Task: estimate the RPBE + transition-state theory with r2SCAN vibrations result for the Si vacancy on the Si termination of C11b-phase WSi2(112) (top atoms shifted to the lowest form found in the cut's own cell) (remark: the same calculation in r2SCAN missed its lab check on pure metals' adatoms; may depend on the cell's size; this form of the face wouldn't be stable in equilibrium; may not be converged with the cell's size).
Answer: base-10 logarithm of the surface mass-transport coefficient δD in cm³ s⁻¹ across [11-1] at 100 °C, stoichiometric material -24.1, base-10 logarithm of the surface mass-transport coefficient δD in cm³ s⁻¹ across [11-1] at 300 °C, stoichiometric material -19.2 and base-10 logarithm of the surface mass-transport coefficient δD in cm³ s⁻¹ across [11-1] at 400 °C, stoichiometric material -17.8